DFT results

the reaction Pt(CH3)3(Cp)* → Pt(cyclo[CCHCHCHCH])(CH3)3* + H* on Si-terminated PtSi(011) (axes b < a < c) precovered with 5.7 Cl per nm², 1.58 nm² cell | harmonic transition-state theory on RPBE//rev-vdW-DF2 (remark: the surface itself rearranges; the layer rearranges into a higher form than its reference, and a lower one may exist; may be too fast, as any rise to the separated fragments isn't counted; the reactant is unbound in this method, so this means little) | log10 of the forward rate constant in s⁻¹ (200 °C) -13.6 | log10 of the forward rate constant in s⁻¹ (300 °C) -9.2 | log10 of the forward rate constant in s⁻¹ (400 °C) -6.0
monoclinic HfO$_{2}$, nearest-neighbor Sr$_{Hf}$–Li$_{i}$ pair, charge-state-specific ground-state geometry | r2SCAN (remark: not checked against measurements) | relaxation volume (charge -1, Fermi level at the valence band top) 17.2 Å³ | relaxation volume (charge -1, Fermi level at the conduction band bottom) 16.3 Å³ | slope of the formation energy with tensile biaxial strain in the (001) plane (charge -1, Fermi level at the valence band top) -328 meV/% | slope of the formation energy with tensile strain under uniaxial stress along [100] (charge -1, Fermi level at the valence band top) -163 meV/%
reaction Me-amd* → CH$_{3}$NC(CH$_{3}$)NCH$_{2}$* + H* on the Co(0001) surface, Me-amd: N,N'-dimethylacetamidinate | harmonic transition-state theory on RPBE//rev-vdW-DF2 | log10 of the forward rate constant in s⁻¹ (200 °C) 6.4 | log10 of the forward rate constant in s⁻¹ (300 °C) 7.5 | log10 of the forward rate constant in s⁻¹ (400 °C) 8.4 | log10 of the backward rate constant in s⁻¹ (300 °C, per site at unit coverages) 7.0
Me-amd* + BH$_{2}$* formation from BH$_{2}$N(C(CH$_{3}$)(NCH$_{3}$))(CH$_{3}$)* on a (10-15)-oriented Ru surface, Me-amd: N,N'-dimethylacetamidinate | harmonic transition-state theory on rev-vdW-DF2 (remark: this method missed its lab check on barriers; a lower, chelated state may have been missed) | log10 of the forward rate constant in s⁻¹ (200 °C) 5.2 | log10 of the forward rate constant in s⁻¹ (300 °C) 6.8 | log10 of the forward rate constant in s⁻¹ (400 °C) 7.8